First-principles data

According to r2SCAN, CsCr5Se8 (space group C2/m, No. 12) has a signed distance to the hull of all other phases (positive above) of 37 meV/atom.

At the r2SCAN level, KCaO3(O2)2 (space group C2) shows a formation energy of -1.0 eV/atom.

At the r2SCAN level, Cs3FeS3 (space group P-62m, No. 189) shows a site magnetic moment (max.) of 3.52 μ_B, a saturation magnetisation μ_0M_s of 0.00 T and a magnetic energy difference ΔE = E_other − EFM (lowest-energy other order) of -6 meV per magnetic atom.

At the TASK level, Rb2LiGaF6 (space group Fm-3m) shows a computed difference between the minimum direct gap and the fundamental gap with the TASK functional of 0.00 eV.

According to r2SCAN, CrVO(PO4) (space group C2/c, No. 15) has a net spin moment of 0.0 μB/atom.

According to PBE, NbWB2 (space group Amm2) has a net spin moment of 0.0 μB/atom.

At the r2SCAN level, MgMn3C (space group P4mm, No. 99) shows a density of 4.99 g cm⁻³, a crystal binding energy relative to isolated atoms of 3.86 eV/atom and a D(EF) of 0.343 per eV per atom.

At the r2SCAN+U level, FeTiNbO6 (space group P42nm, No. 102) shows a density of 4.95 g cm⁻³ and a signed distance to the hull of all other phases (positive above) of 23 meV/atom.